DFT results

crystal, system, method, out-of-plane kinetic energy of the bromine atom at 18.39 fs [eV], out-of-plane kinetic energy of the bromine atom at 38.19 fs [eV], out-of-plane kinetic energy of the bromine atom at 60.19 fs [eV], out-of-plane kinetic energy of the bromine atom at 90.99 fs [eV], out-of-plane kinetic energy of the bromine atom at 132.79 fs [eV]
clean Ge(100)-p(2×2) (buckled dimers) + 4.7 HBr/nm², "recoil ejection of Br from the surface, single trajectory, topmost Br bonded to 1 surface Ge atom and given 3.991 eV of kinetic energy along the outward normal, 1.28 nm² supercell, T = 0 K", r2SCAN molecular dynamics, 3.19, 2.19, 1.44, 0.83, 0.52